Calculated properties

With r2SCAN+rVV10, we obtain for Ac5Sb4F3 [P-1, no. 2] a volume per atom of 31 Å^3/atom. Calculations on a (001) slab of LiAgMg2Pd(PO4)2(SO4) [C2/c, no. 15] with r2SCAN+rVV10 yield a surface energy σ of 0.9 J/m2.